DFT results

- niobium(111)/BaAgSb(0001) stack, coincidence cell 2: r²SCAN+rVV10 with HSE06 band edges (remark: this method failed a lab check: a barrier's change between two metals on one substrate) electron barrier 0.533 eV, hole barrier -0.178 eV
- film of tin(100) on Sr-terminated orthorhombic perovskite-type strontium stannate (010): r²SCAN+rVV10 with HSE06 band edges electron barrier 0.252 eV
- Fd-3m MgCu2(110) on R-3c AlF3(10-14), fit 2: r²SCAN+rVV10 with HSE06 band edges (remark: this method failed a lab check: a barrier's change between two metals on one substrate) electron barrier 2.71 eV, hole barrier 8.03 eV
- Im-3m Cr(110) on Pnma LaYO3(100): r²SCAN+rVV10 with HSE06 band edges (remark: this method failed a lab check: a barrier's change between two metals on one substrate) electron barrier 1.86 eV, hole barrier 4.49 eV